Simulation summary

We ran hybrid DFT (HSE06) on F at the C position (F_C) in 3C-silicon carbide (most stable configuration of each charge state) (remark: not checked against measurements) and found that its lowest eigenvalue of the elastic dipole tensor in charge state +3, with the Fermi level at the VBM (positive for lattice expansion) is 4.6 eV, its intermediate principal component of the defect elastic dipole in charge state +3, Fermi energy at the valence-band maximum, positive for a defect that expands the host is 7.6 eV and its P_1 in the +3 charge state for E_F = E_v (elastic dipole principal values ordered P_1 ≥ P_2 ≥ P_3, positive for dilatation of the crystal) is 7.6 eV.
When the vacancy–N complex (V_O–N_O) in o-hafnium dioxide (space group Pca21) (most stable configuration on the diffusion path) is calculated with DFT (PBEsol) (remark: a rival form or path lies close; not checked against measurements), the lowest eigenvalue of the elastic dipole tensor in charge state +1, with the Fermi level at the VBM (positive for lattice expansion) is -4.7 eV, the intermediate principal component of the defect elastic dipole in charge state +1, Fermi energy at the valence-band maximum, positive for a defect that expands the host is 3.1 eV and the P_1 in the +1 charge state for E_F = E_v (elastic dipole principal values ordered P_1 ≥ P_2 ≥ P_3, positive for dilatation of the crystal) is 6.9 eV.